Computed values

| crystal | space group | functional | electron effective mass mn* (density of states) [m₀] | conduction band effective density of states Nc at 300 K [cm^-3] | ΔE to next CB (same spin) [eV] | mh [m₀] | density-of-states mass md* for holes [m₀] | valence band effective density of states Nv at 300 K [cm^-3] |
|---|---|---|---|---|---|---|---|---|
| Na2Cu2PaSe4 | C2/m | r2SCAN | 3.7 | 1.8e+20 | 0.18 | 50 | 18 | 1.9e+21 |